Computed values

formula & space group & system & method & remark & result \\
\hline
RuSi & Pm-3m & Cd migration by the vacancy mechanism, on Ru's site, paired with a vacancy of Ru & PBEsol on r2SCAN geometries & not checked against measurements; may not be converged with the cell's size & E$_b$(solute–vacancy), with E$_b$ > 0 for attraction 0.30 eV \\
TiCpCl3 adsorbed on Si-terminated C54-TiSi2(111) precovered with 17.6 Ti per nm² & - & supercell area of 1.36 nm² & rev-vdW-DF2 & this method missed its lab check on clean surfaces; the program warned about an electronic state; an adsorbed state may be short-lived; it may split as it lands & adsorption energy E$_{ads}$ (negative = bound) -4.59 eV \\
HCOOH precursor or reactant on an unpassivated monoclinic HfO$_2$(001) surface & - & molecularly adsorbed at 0.95 per nm² & r2SCAN+rVV10 & the surface is metastable, as it has a lower form; at best metastable, as a reacted form is lower in r2SCAN+rVV10; a bond of the surface opens & net Bader charge of the adsorbate -0.12 e; adsorption-induced vacuum level shift -0.13 eV \\
amorphous In-Ga-O with In:Ga = 1:1 & - & O atom (bonded to 2 In and 2 Ga; 3.56 Å from the defect) at an O vacancy holding one H (charge -1; as H on metal; the missing O was bonded to 3 In and 1 Ga; nearest metals Ga at 1.7 Å, In at 2.0 Å, In at 2.4 Å, In at 2.7 Å and In at 2.9 Å) & r²SCAN & not checked against measurements; a learned potential made the glass; the structure isn't a minimum in HSE06; it may ionize in a larger cell; metals trap two of the electrons, and in HSE06 such forms are almost never as stable as charge +1; without the cell's charged background, about 0.2 eV higher per unit of positive charge; with the core hole its sign may differ & initial-state contribution to the O 1s binding energy shift from the average over O atoms in the defect-free film -0.22 eV; defect-induced initial-state shift in the O 1s binding energy of the same atom -0.05 eV \\